Crystal  Space group  System  Method  Remark  Result
PtPd2Tl  P4/mmm  +1.6% biaxial strain in the (001) plane, other dimensions held  DFT-r2SCAN  -  average nearest-neighbour interatomic distance 2.875 Å; shortest Pd nearest-neighbour distance 2.875 Å; maximum first-shell bond length around palladium 2.954 Å
Si3GeC2  Cmc21  +1% uniaxial strain along [100], other dimensions held  DFT-HSE06  -  average nearest-neighbour interatomic distance 1.990 Å; shortest C nearest-neighbour distance 1.918 Å; maximum first-shell bond length around carbon 1.947 Å
orthorhombic Fe<sub>2</sub>CoNiGe<sub>8</sub>  Immm  +1.6% biaxial strain in the (010) plane, other dimensions held  DFT-PBEsol  -  average nearest-neighbour interatomic distance 2.305 Å; shortest Ni nearest-neighbour distance 2.301 Å; maximum first-shell bond length around nickel 2.368 Å
orthorhombic Ni<sub>3</sub>Co<sub>3</sub>Ga<sub>2</sub>  Pmmm  +3.6% biaxial strain in the (001) plane, other dimensions held  DFT-PBEsol  -  average nearest-neighbour interatomic distance 2.503 Å; shortest Ga nearest-neighbour distance 2.504 Å; maximum first-shell bond length around gallium 2.592 Å
tetragonal AuAlTiSe<sub>4</sub>  I-4  on the lattice of AgAlTiSe4  DFT-HSE06  -  average nearest-neighbour interatomic distance 2.434 Å; average distance from the Au site to its 4 nearest neighbors 2.634 Å
hexagonal silver iron oxide  P6<sub>3</sub>/mmc  spins up-down-up-down  DFT-PBEsol  -  average nearest-neighbour interatomic distance 1.967 Å
trigonal TiCuB  P-3m1  +3% biaxial strain in the (0001) plane, other dimensions held  DFT-r2SCAN  -  average nearest-neighbour interatomic distance 2.212 Å; shortest B nearest-neighbour distance 1.776 Å; maximum first-shell bond length around boron 1.776 Å
orthorhombic AuRhGeS<sub>4</sub>  Imma  -2.25% biaxial strain in the (100) plane, other dimensions held  DFT-HSE06  -  average nearest-neighbour interatomic distance 2.339 Å; shortest Au nearest-neighbour distance 2.365 Å; maximum first-shell bond length around gold 2.412 Å
orthorhombic ThSeF<sub>2</sub>  Pmmn  on the lattice of ThSF2  DFT-r2SCAN  -  average nearest-neighbour interatomic distance 2.530 Å; average distance from the Se site to its 16 nearest neighbors 3.194 Å
rhombohedral PtNiF<sub>2</sub>  R-3m  +3.6% biaxial strain in the (0001) plane, other dimensions held  r2SCAN+rVV10  -  average nearest-neighbour interatomic distance 2.192 Å; shortest F nearest-neighbour distance 1.973 Å; maximum first-shell bond length around fluorine 1.973 Å
cubic MoMnIrGe  F-43m  +2% uniaxial strain along [001], other dimensions held  DFT-PBEsol  doubtful  average nearest-neighbour interatomic distance 2.626 Å; shortest Ir nearest-neighbour distance 2.626 Å; maximum first-shell bond length around iridium 2.626 Å
rhombohedral lanthanum orthoferrite  R-3c  spins up-down-up-down  DFT-PBEsol  -  average nearest-neighbour interatomic distance 2.033 Å
Cu2TiSeTe2  Cmc21  -1.5% uniaxial strain along [010], other dimensions held  DFT-r2SCAN  -  average nearest-neighbour interatomic distance 2.455 Å; shortest Te nearest-neighbour distance 2.621 Å; maximum first-shell bond length around tellurium 2.893 Å
orthorhombic TiCo<sub>2</sub>PtAl<sub>2</sub>  Amm2  on the lattice of TiCo2NiAl2  DFT-r2SCAN  -  average nearest-neighbour interatomic distance 2.451 Å; average distance from the Pt site to its 8 nearest neighbors 2.540 Å
orthorhombic CeNi  Cmcm  +1% uniaxial strain along [010], other dimensions held  DFT-r2SCAN  -  average nearest-neighbour interatomic distance 2.762 Å; shortest Ce nearest-neighbour distance 2.796 Å; maximum first-shell bond length around cerium 3.152 Å
trigonal RbMgCrCl<sub>6</sub>  P312  on the lattice of RbMgCrBr6  DFT-HSE06  -  average nearest-neighbour interatomic distance 2.558 Å; average distance from the Cl site to its 2 nearest neighbors 2.498 Å